Calculated properties

SevenNet-0 (machine-learned potential) gives the tantalum cobalt germanide TaCoGe$_2$ (space group No. 129) a K$_0$ of 189 GPa.
PET-OMat-S (machine-learned potential) gives the scandium rhodium cobalt boride ScRh$_2$CoB (space group No. 123) a K$_0$ of 181 GPa.
PET-OMat-S (machine-learned potential) predicts that InGeTe$_3$ (space group No. 11) has a K$_0$ of 22 GPa.
DFT-r2SCAN predicts that CdSiCl$_6$ (space group No. 148) has a K$_0$ of 34 GPa.
HISS predicts that the lanthanum bismuth indium oxide La$_2$Bi$_2$In$_2$O (space group No. 139) has a K$_0$ of 40 GPa.
PET-OMat-S (machine-learned potential) gives the indium gallium arsenide In$_4$GaAs$_5$ (space group No. 82) (cell parameters taken from In$_4$GaP$_5$) a K$_0$ of 86 GPa.
DFT-PBEsol gives intermetallic RuPt$_6$Ni (space group No. 123) a K$_0$ of 286 GPa.
DFT-PBEsol gives intermetallic TaIr$_2$Co (space group No. 40) a K$_0$ of 325 GPa.